Q: What does AK13 give for ordered In₀.₅Al₀.₅S (space group C2/c) (remark: doubtful)?
A: The harmonic mean of the directional hole effective masses is 0.337 m0.

Task: estimate the PBEsol result for Pt₃GeSi₂ (space group Cm) (remark: doubtful: it relaxed to a cell whose proportions differ from the given one's by over 8%).
Answer: ρ × λ (directional average) 10.84 10⁻¹⁶ Ω m², basal-plane ρλ 9.434 10⁻¹⁶ Ω m², c-axis resistivity scaling figure of merit (ρ_0λ) 15.45 10⁻¹⁶ Ω m², Poisson's ratio from the Hill-averaged bulk and shear moduli 0.417, v_L (polycrystal) 3.740 km s⁻¹ and v_t (polycrystal) 1.409 km s⁻¹

Task: estimate the PBEsol result for ZrNi2Cd3 (space group P6/mmm).
Answer: heat of formation 0.07 eV per atom

Q: What does PET-OMat-S+D3(BJ) (machine-learned potential) give for KNa2Au3SbP (space group R3m) (remark: without LO-TO splitting)?
A: The highest optical phonon frequency at Γ is 332 cm⁻¹.

Task: estimate the r2SCAN result for Zr₂Zn₃Ge (space group Pmm2) (remark: without LO-TO splitting).
Answer: highest optical phonon frequency at Γ 274 cm⁻¹

Task: estimate the PBEsol result for LiTlZrF₆ (space group P312) ((0001) plane strained biaxially by -3%).
Answer: static relative permittivity 9.8

Q: What does r2SCAN+D3(BJ) give for ordered GaP₀.₈Sb₀.₂ (space group Cm)?
A: The atomic volume is 21.4 Å^3/atom.

Task: estimate the PBEsol result for RuNiCuAl₂ (space group I4mm) (+2.4% uniaxial strain parallel to [110]).
Answer: atomic volume 12.5 Å^3/atom

Q: What does MGGAC give for Ni3ZnSi2 (space group P6/mmm)?
A: The electronic DOS in a window of about ±0.2 eV centered on the Fermi energy is 0.432 states/eV per atom.

Q: What does r2SCAN+SOC give for Ti₄GaSn (space group P6̄m2)?
A: The heat of formation is -0.40 eV per atom.

Task: estimate the SevenNet-0 (machine-learned potential) result for YScN₂ (space group C2/m) (remark: without LO-TO splitting).
Answer: highest optical phonon frequency at Γ 636 cm⁻¹

Q: What does HSE12s give for CuHg₂BS₄ (space group I4̄)?
A: The calculated E_g is 1.42 eV.

Task: estimate the PBEsol result for Ag₂Al (space group C2/c) (lattice parameters set to Ag₂In values).
Answer: dimensionless electron–phonon coupling λ_el-ph 0.554 and electronic MFP λ_e (T = 300 K) 9.101 nm

Task: estimate the PBEsol+DMFT result for FeCu4In (space group F-43m) (remark: not the ground state).
Answer: largest screened d-shell local moment in the paramagnetic phase 2.581 μ_B and maximum instantaneous local moment of a d shell 2.734 μ_B

Q: What does r2SCAN give for D019 WIr₃ (space group P6₃/mmc)?
A: The lowest optical-branch frequency at the BZ center (negative for an imaginary mode) is 99.20 cm⁻¹.

Task: estimate the HISS result for AlPO₄ (space group P2₁) ((001) plane strained biaxially by -1.2%).
Answer: lowest optical-branch frequency at the BZ center (negative for an imaginary mode) 42.48 cm⁻¹

Q: What does HSE06 give for ordered Hf₀.₅Zr₀.₅MoSi (space group I4mm)?
A: The atomic volume is 16.8 Å^3/atom.

Q: What does HSE06+D3(BJ) give for Au₃SF₂ (space group Immm) (+0.8% uniaxial strain parallel to [100]) (remark: without LO-TO splitting)?
A: The highest optical phonon frequency at Γ is 369 cm⁻¹.

Task: estimate the rVV10 result for CaSn₃Se₄ (space group Pm3̄m) (remark: doubtful).
Answer: ΔE_mix vs. Fm3̄m SnSe and Fm3̄m CaSe 1.970 meV/atom

Q: What does HISS give for Cu2MnSiS3Te (space group Cm) (remark: not the ground state)?
A: The atomic volume is 20.7 Å^3/atom.

Task: estimate the LDA result for In₃GaNSb₃ (space group Pm).
Answer: calculated E_g 0.00 eV

Q: What does PBEsol give for ZrHfTiO (space group Immm)?
A: The heat of formation is -1.48 eV per atom.

Task: estimate the LDA result for RbNaMgO₂ (space group C2/c) (at 5 GPa).
Answer: atomic volume 14.2 Å^3/atom

Task: estimate the HSE06 result for C16 Zr2Ni (space group I4/mcm) (+2.25% uniaxial strain along [110], other dimensions held) (remark: without LO-TO splitting).
Answer: highest optical phonon frequency at Γ 199 cm⁻¹

Task: estimate the HSE06 result for Ba₂Sr₂AsSbBr₂ (space group P2/m).
Answer: ΔE_mix vs. P2/m Sr₄AsSbBr₂ and P2/m Ba₄AsSbBr₂ 16.83 meV/atom

Task: estimate the r2SCAN result for IrCuIn2 (space group Pmmm).
Answer: electronic DOS in a window of about ±0.2 eV centered on the Fermi energy 0.354 states/eV per atom, mean carrier speed at the Fermi energy 6.770 10⁵ m/s, intraband plasma frequency ω_p (isotropic average) 5.590 eV and ρ × λ (directional average) 13.16 10⁻¹⁶ Ω m²

Q: What does r2SCAN give for monoclinic ZrMo₂O₈ (space group C2/c) (remark: without LO-TO splitting)?
A: The highest optical phonon frequency at Γ is 1026 cm⁻¹.

Task: estimate the r2SCAN result for Y₃Co₂Ga (space group P4/mmm).
Answer: heat of formation -0.34 eV per atom

Q: What does r2SCAN give for Ca₅NbO₆ (space group C2/m)?
A: The atomic volume is 13.0 Å^3/atom.

Q: What does PBEsol give for BeCdZn₂Te₄ (space group R3m)?
A: The harmonic mean of the directional hole effective masses is 0.256 m0, the Voigt–Reuss–Hill shear modulus is 22.27 GPa, the Young's modulus E in the Hill approximation is 58.03 GPa, the stiffness matrix element C11 is 80.04 GPa and the stiffness matrix element C12 is 32.09 GPa.

Task: estimate the DD-RSH-CAM result for chalcopyrite ZnSiP₂ (space group I4̄2d) (+1.5% biaxial strain parallel to (001), zero out-of-plane strain).
Answer: calculated E_g 1.92 eV
When unstrained ZnSiP2 (chalcopyrite, I-42d) is measured, the band gap is 2.17 eV.

Task: estimate the r2SCAN result for Co₄Ti₃Fe (space group Im3̄m).
Answer: magnetic moment 0.94 μ_B/atom